HfSiO4 (space group I41/amd, No. 141), Ti–vacancy complex (TiHf–VSi), charge -1, spin 1/2, about C2v symmetry, nucleus: Si with 4 O at 1.62 to 1.64 Å, 4.28 Å from the atom with the most spin, mean of 2 alike; PBEsol on HSE06 geometries (remark: the isotropic part lacks core polarization); isotropic part of the ²⁹Si hyperfine tensor 0.74 MHz; axial component b of the ²⁹Si hyperfine tensor (A∥ = a + 2b) -0.13 MHz
beta-Si3N4, Si-site vanadium, charge -2, spin 3/2, about Cs symmetry, nucleus: Si with 4 N at 1.64 to 1.77 Å, 2.98 Å from the atom with the most spin; PBEsol on HSE06 geometries (remark: the isotropic part lacks core polarization); isotropic part of the ²⁹Si hyperfine tensor -8.25 MHz; axial component b of the ²⁹Si hyperfine tensor (A∥ = a + 2b) -0.37 MHz
3C-SiC (space group F-43m), Mn on Si's site, 3C polytype, charge 0, spin 3/2, about Cs symmetry, nucleus: Si with 4 C at 1.88 to 1.89 Å, 3.09 Å from the atom with the most spin, mean of 2 alike, the lower in isotropic coupling's size of 2 such; DD-PBE0 on HSE06 geometries (remark: the isotropic part lacks core polarization); isotropic part of the ²⁹Si hyperfine tensor -9.85 MHz; axial component b of the ²⁹Si hyperfine tensor (A∥ = a + 2b) -0.74 MHz
Si, complex of a substitutional Au impurity and a vanadium interstitial, charge +1, spin 1/2, about C2v symmetry, nucleus: Si with 3 Si at 2.33 to 2.36 Å and 1 Au at 2.40 Å, 4.65 Å from the atom with the most spin, mean of 2 alike; r2SCAN on HSE06 geometries (remark: the ground state is unsure; may be spin-contaminated; rough, as it's sensitive to the k-mesh; the isotropic part lacks core polarization); isotropic part of the ²⁹Si hyperfine tensor 80.9 MHz; axial component b of the ²⁹Si hyperfine tensor (A∥ = a + 2b) 20.3 MHz